First-principles data

## CdSnSbP (Cc), (110) surface
HSE06, as a correction to r2SCAN+rVV10 results
ionisation energy by HSE06: 4.55 eV
electron affinity by HSE06 at the most stable face: 3.76 eV

## Ti5Ga2C3 (R-3m)
r²SCAN results
volume: 13 Å³ per atom

## Sc3Te2S2 (C2/m)
r²SCAN results
density: 4.52 g/cm³
energy above competing phases: 51 meV/atom
cohesive energy: 5.00 eV/atom
states at Fermi level: 0.30 per eV per atom

## Sc35AlSb18P18 (P3m1)
r²SCAN results
shear modulus: 50 GPa
Young's modulus: 125 GPa

## Cu2MnSn (Fm-3m), (110) surface
r²SCAN results
work function: 4.5 eV

## Sc3Ni2In3 (P-62m), (21-30) slab, no spin
r²SCAN results
surface energy: 1.4 J/m²

## BaCu3O4 (Cmmm)
r2SCAN+rVV10 results
shear modulus: 41 GPa
Young's modulus: 107 GPa

## Ca3In2As4 (Pnnm)
r²SCAN results
bulk modulus: 49 GPa

## Ba3Ru2O9 (R-3m)
r2SCAN+U results
volume: 14 Å³ per atom

## rock-salt BaSe (Fm-3m)
r2SCAN+rVV10 results
calculated band gap: 2.3 eV
lab value: band gap = 3.42 eV (NaCl type, single crystal, 2 K, indirect, X conduction band to Γ valence band)

## ordered Hg0.5Cd0.25Zn0.25S (I-4), carriers: both
HSE06 with spin-orbit coupling where it matters, at 300 K results
density-of-states mass of the electrons in HSE06: 0.13 mₑ
density-of-states mass of the holes in HSE06: 1.96 mₑ

## In2O3 (C2/m), no spin
r²SCAN results
formation energy: -1.8 eV per atom
lab value: In2O3 (Ia-3): formation enthalpy = -221.3 kcal/mol (298 K)

## ScPt2In7 (I4/mmm)
r²SCAN results
formation energy: -0.5 eV per atom

## BiFeSb14Te24 (Cm)
r2SCAN+rVV10 results
magnetic moment: 0.0 μB per atom

## Co2Nb4Te13 (C2/m)
r2SCAN+rVV10 results
density: 6.87 g/cm³
energy above competing phases: 57 meV/atom
cohesive energy: 4.02 eV/atom
states at Fermi level: 0.08 per eV per atom

## Zr3BS3 (P2_1/m)
r²SCAN results
formation energy: -1.6 eV per atom